Calculated properties

amorphous In-Ga-Zn oxide (In:Ga:Zn = 2:1:3), In atom (bonded to 6 O; 3.37 Å from the defect) at interstitial H (charge -1; as a hydroxyl; nearest metals Zn at 2.3 Å, Zn at 2.4 Å, Ga at 2.7 Å, Zn at 2.9 Å and Ga at 3.0 Å) / r2SCAN (remark: such values missed their lab check, which had only other elements; a learned potential made the glass; it may ionize in a larger cell; metals trap two of the electrons, and in HSE06 such forms are almost never as stable as charge +1) / indium-115 quadrupolar coupling C_Q: -210 MHz / quadrupole asymmetry parameter η: 0.42
amorphous In-Ga oxide (In:Ga = 2:1), In atom (bonded to 5 O; 3.63 Å from the defect) at an O vacancy holding two H (charge +2; as one H on metal and a hydroxyl; the missing O was bonded to 1 In and 2 Ga; nearest metals Ga at 2.0 Å, Ga at 2.1 Å, In at 2.4 Å, In at 3.0 Å and Ga at 3.7 Å) / r2SCAN (remark: such values missed their lab check, which had only other elements; a learned potential made the glass) / indium-115 quadrupolar coupling C_Q: -165 MHz / quadrupole asymmetry parameter η: 0.86
a-InZnO (In:Zn = 2:1), In atom (bonded to 5 O at 2.08 to 2.25 Å), defect-free, quenched sample 7 / LAK on r2SCAN geometries (remark: such values missed their lab check, which had only other elements; a learned potential made the glass) / indium-115 quadrupolar coupling C_Q: 163 MHz
In-Ga-Zn oxide (amorphous, 3:1:1 metal atomic ratio), In atom (bonded to 5 O; 2.55 Å from the defect) at interstitial H (charge -1; as H on metal; nearest metals Zn at 1.6 Å, In at 2.3 Å, In at 2.6 Å, Zn at 3.7 Å and Ga at 3.7 Å) / LAK on r2SCAN geometries (remark: such values missed their lab check, which had only other elements; a learned potential made the glass; usually not the lowest form at this charge; includes a lasting rearrangement of the glass) / indium-115 quadrupolar coupling C_Q: -272 MHz
amorphous In2O3, In atom (bonded to 6 O at 2.14 to 2.29 Å), defect-free, quenched sample 6 / LAK on r2SCAN geometries (remark: such values missed their lab check, which had only other elements; a learned potential made the glass) / indium-115 quadrupolar coupling C_Q: 123 MHz
a-InZnO (In:Zn = 5:1), In atom (bonded to 6 O at 2.13 to 2.43 Å), defect-free, quenched sample 7 / r2SCAN with semicore states (remark: such values missed their lab check, which had only other elements; a learned potential made the glass) / indium-115 quadrupolar coupling C_Q: 208 MHz
a-InGaO (In:Ga = 1:1), In atom (bonded to 7 O; 2.66 Å from the defect) at interstitial H (charge +1; as a hydroxyl; nearest metals Ga at 2.4 Å, Ga at 2.5 Å, In at 2.6 Å, In at 2.6 Å and In at 2.7 Å) / LAK on r2SCAN geometries (remark: such values missed their lab check, which had only other elements; a learned potential made the glass; the sign means little, as η is near 1) / indium-115 quadrupolar coupling C_Q: -96 MHz
In-Ga-Zn oxide (amorphous, 1:1:2 metal atomic ratio), In atom (bonded to 6 O; 3.97 Å from the defect) at an O vacancy with one H 2.4 Å away (charge -1; as H on metal; the missing O was bonded to 1 In, 1 Ga and 2 Zn; the metals nearest to the vacant site are Zn at 1.5 Å, Zn at 1.6 Å, In at 2.0 Å, Ga at 3.0 Å and Ga at 3.6 Å) / LAK on r2SCAN geometries (remark: such values missed their lab check, which had only other elements; a learned potential made the glass; it may ionize in a larger cell; metals trap two of the electrons, and in HSE06 such forms are almost never as stable as charge +1; includes a lasting rearrangement of the glass) / indium-115 quadrupolar coupling C_Q: -250 MHz